1. Tl3Ce2YSe6 in C2/m: r2SCAN+rVV10 shifted to the HSE06 gap refractive index at 589 nm (along a) 2.63, refractive index at 589 nm (along b) 2.63, refractive index at 589 nm (perpendicular to the ab plane) 2.65
2. C12H9ClN2O4S in Cc: r2SCAN+rVV10 shifted to the HSE06 gap refractive index at 589 nm (at 45° from a) 1.61, refractive index at 589 nm (along b) 2.01, refractive index at 589 nm (at 38° from c) 2.02
3. Nd6PuO12 in R-3: r2SCAN shifted to the HSE06 gap refractive index at 589 nm (across c) 2.10, refractive index at 589 nm (along c) 2.05
4. Li2AgAsSe4 in I-4: r2SCAN+rVV10 shifted to the HSE06 gap refractive index at 589 nm (across c) 3.07, refractive index at 589 nm (along c) 3.41
5. SmRhO3 in Pnma: r2SCAN shifted to the HSE06 gap refractive index at 589 nm (along a) 2.97, refractive index at 589 nm (along b) 2.79, refractive index at 589 nm (along c) 2.87
6. MnCr(PO4)2 in P1: r2SCAN+U shifted to the HSE06 gap refractive index at 589 nm (at 48° from c) 1.89, refractive index at 589 nm (at 58° from c) 1.91, refractive index at 589 nm (at 24° from b) 1.97
7. ZnPtTeO6 in P4_2nm: r2SCAN shifted to the HSE06 gap refractive index at 589 nm (across c) 2.41, refractive index at 589 nm (along c) 2.64
8. K2LiAlH6 in R-3m: r2SCAN shifted to the HSE06 gap refractive index at 589 nm (across c) 1.79, refractive index at 589 nm (along c) 1.80
9. RbPa(BO3)2 in C2/c: r2SCAN shifted to the HSE06 gap refractive index at 589 nm (at 27° from c) 1.67, refractive index at 589 nm (along b) 1.76, refractive index at 589 nm (at 44° from a) 1.76
10. Cs3TmBi2Se6 in C2/m: r2SCAN+rVV10 shifted to the HSE06 gap refractive index at 589 nm (perpendicular to the ab plane) 2.79, refractive index at 589 nm (along b) 3.15, refractive index at 589 nm (along a) 3.15
11. CsRb2SrBr5 in Immm: r2SCAN+rVV10 shifted to the HSE06 gap refractive index at 589 nm (along a) 1.65, refractive index at 589 nm (along b) 1.64, refractive index at 589 nm (along c) 1.65
12. CaMn2O4 in Pnma: r2SCAN+U shifted to the HSE06 gap refractive index at 589 nm (along a) 2.47, refractive index at 589 nm (along b) 2.29, refractive index at 589 nm (along c) 2.64; vs observed: CaMn2O4 (marokite, Pbcm): refractive index 2.42 (at 589 nm, middle principal value, approximate), refractive index 2.1 (single crystal, at 589 nm, least principal value, approximate value)
13. C16H10N4O2 in P-1: r2SCAN+rVV10 shifted to the HSE06 gap refractive index at 589 nm (at 55° from c) 1.77, refractive index at 589 nm (at 31° from a) 1.89, refractive index at 589 nm (at 29° from b) 2.14
14. Ca[B(OH)4]2 in P-1: r2SCAN+rVV10 shifted to the HSE06 gap refractive index at 589 nm (at 51° from a) 1.57, refractive index at 589 nm (at 44° from c) 1.58, refractive index at 589 nm (along b) 1.59; vs observed: refractive index 1.572 (frolovite, at 589 nm)
15. Ti2Ni2AlSb in I-42d: r2SCAN shifted to the HSE06 gap refractive index at 589 nm (across c) 4.81, refractive index at 589 nm (along c) 4.07
16. Zr(O2)(SO4) in Pnma: r2SCAN shifted to the HSE06 gap refractive index at 589 nm (along a) 1.72, refractive index at 589 nm (along b) 1.73, refractive index at 589 nm (along c) 1.71
17. NaTiBr4 in P2/m: r2SCAN+U+rVV10 shifted to the HSE06 gap refractive index at 589 nm (at 36° from a) 1.91, refractive index at 589 nm (along b) 2.01, refractive index at 589 nm (at 37° from c) 2.10
18. NH4K5Zn4Sn5S17 in I-4m2: r2SCAN+rVV10 shifted to the HSE06 gap refractive index at 589 nm (across c) 2.18, refractive index at 589 nm (along c) 2.17
19. LiGdSe2 in I41/amd: r2SCAN shifted to the HSE06 gap refractive index at 589 nm (across c) 2.74, refractive index at 589 nm (along c) 2.70
20. RuTa2(P2O7)3 in P2_1/c: r2SCAN shifted to the HSE06 gap refractive index at 589 nm (perpendicular to the ab plane) 0.04, refractive index at 589 nm (along b) 1.35, refractive index at 589 nm (along a) 1.45
21. CsMn2P6O18 in P-1: r2SCAN+U shifted to the HSE06 gap refractive index at 589 nm (at 44° from b) 2.72, refractive index at 589 nm (at 52° from c) 1.57, refractive index at 589 nm (at 37° from a) 1.62
22. Ba4SeCl6 in Imm2: r2SCAN+rVV10 shifted to the HSE06 gap refractive index at 589 nm (along a) 1.90, refractive index at 589 nm (along b) 1.92, refractive index at 589 nm (along c) 1.93
23. Cr3Am(BO3)4 in C2: r2SCAN+U shifted to the HSE06 gap refractive index at 589 nm (at 43° from a) 1.85, refractive index at 589 nm (at 21° from c) 1.93, refractive index at 589 nm (along b) 1.94
24. Rb2HgPdBr6 in I4/mmm: r2SCAN+rVV10 shifted to the HSE06 gap refractive index at 589 nm (across c) 3.42, refractive index at 589 nm (along c) 2.04